Computed values

When Bi2Cr3 in No. 166 is calculated with DFT-LDA, the formation energy is 0.4 eV/atom.
When boron subphosphide (B6P) in No. 166 is calculated with r²SCAN, the formation energy is -0.3 eV/atom. Experiment gives it a formation enthalpy of -129.7 kJ/mol (298 K, from white phosphorus; uncertainty up to 25 kcal/mol; assumed Debye temperature used, vapour equilibrium).